DFT results

When TmSCl in Pmmn, orthorhombic is calculated with r2SCAN+rVV10, the in-plane electron effective mass is 0.70 m0, the density-of-states mass of conduction electrons is 0.89 m0, the N_c at 300 K is 2.1e+19 cm^-3, the CB1–CB2 separation is 0.09 eV, the hole effective mass is 0.81 m0 and the in-plane hole effective mass is 0.54 m0.